Simulation summary

## AuNi5Te8 (I-4m2), Zn substituting for Ni (4-fold site), 1 in 10
HISS results
near-Fermi-level density of states (DOS, window half-width ≈ 0.4 eV): 0.459 states/eV per atom

## La5AuSn2 (Pbam), Sb substituting for Sn, 1 in 8
BEEF-vdW results
near-Fermi-level density of states (DOS, window half-width ≈ 0.4 eV): 1.167 states/eV per atom

## In8N3As5 (I-4m2), neutral As vacancy (site 1 of 2), 32-atom cell
PBEsol results
near-Fermi-level density of states (DOS, window half-width ≈ 0.4 eV): 0.240 states/eV per atom

## Li3Na5 (#229), Hf_Na (next to 8 Na), 1 in 20
PBEsol results
near-Fermi-level density of states (DOS, window half-width ≈ 0.4 eV): 0.571 states/eV per atom

## PtIr3Mo2W2 (#25), V_Ir[0] (site 3 of 3), 32-atom cell
SCAN+rVV10 results
near-Fermi-level density of states (DOS, window half-width ≈ 0.4 eV): 0.560 states/eV per atom

## Ca5Sn2Sb (Fmmm), In substituting for Sn, 1 in 8
HISS results
near-Fermi-level density of states (DOS, window half-width ≈ 0.4 eV): 0.273 states/eV per atom

## Al3Ga2Zn2 (#2), V_Al[0] (next to 6 Al, 2 Ga and 4 Zn), 28-atom cell
HSE06 results
near-Fermi-level density of states (DOS, window half-width ≈ 0.4 eV): 0.322 states/eV per atom

## Pd5TiSi (#123), Pd_i[0], 28-atom cell
PBEsol results
near-Fermi-level density of states (DOS, window half-width ≈ 0.4 eV): 0.344 states/eV per atom

## CaRhP (P213), S substituting for P, 1 in 8
HISS results
near-Fermi-level density of states (DOS, window half-width ≈ 0.4 eV): 0.207 states/eV per atom

## Al5Ru6Nb (#12), Sn_Al (site 3 of 3), 1 in 10
PBEsol results
near-Fermi-level density of states (DOS, window half-width ≈ 0.4 eV): 0.605 states/eV per atom

## Hf3TiSe6Te2 (P2/m), I substituting for Te, 1 in 4
HSE12s results
near-Fermi-level density of states (DOS, window half-width ≈ 0.4 eV): 0.251 states/eV per atom

## MoV2O6 (#136)
PBEsol results
near-Fermi-level density of states (DOS, window half-width ≈ 0.4 eV): 0.597 states/eV per atom
G_Hill: 128.9 GPa
isotropic Young's modulus in the Voigt–Reuss–Hill (VRH) scheme: 333.5 GPa
single-crystal elastic constant C11: 373.1 GPa
single-crystal elastic constant C12: 272.0 GPa
single-crystal elastic constant C13: 173.8 GPa

## PdSrSb (#109), Na_Sr, 1 in 10
PBEsol results
near-Fermi-level density of states (DOS, window half-width ≈ 0.4 eV): 0.463 states/eV per atom

## W5Si3 (C2/c), Ag substituting for W (15-fold site), 1 in 20
AM05 results
near-Fermi-level density of states (DOS, window half-width ≈ 0.4 eV): 0.559 states/eV per atom

## PuGe3 (Pm-3m), Si substituting for Ge, 8.33% Si
r2SCAN results
remark: not the ground state
near-Fermi-level density of states (DOS, window half-width ≈ 0.4 eV): 0.899 states/eV per atom
spin polarization ratio near the Fermi energy: 46.19 %
total magnetic moment per cell: 19.91 μ_B
maximum local spin moment: 4.910 μ_B

## Pd5CuIn2 (Pbam), neutral N interstitial, 32-atom cell
PBEsol results
near-Fermi-level density of states (DOS, window half-width ≈ 0.4 eV): 0.341 states/eV per atom